Simulation summary

Formula; Space group; Case; Functional; Remark; Result
ZnO; P63mc; Co on Zn's site at the I1 stacking fault on (0001), charge 0; PBEsol on r²SCAN geometries; not checked against measurements; segregation energy at the site closest to the fault plane (negative = bound) -0.012 eV
SiC; P6_3mc, hexagonal; Sb on Si's site at the single Shockley stacking fault (4,2) on (0001), 6H polytype, Zhdanov notation read towards the Si face, charge state +1; PBEsol on r²SCAN geometries; not checked against measurements; "dopant segregation energy at the site closest to the fault plane, taken from the side of the polar fault with the lower dopant energy, negative values meaning segregation is favored 0.051 eV; minimum segregation energy over sites near the planar fault, for the side of the polar fault on which the defect has the lower energy, negative if bound to the fault 0.003 eV"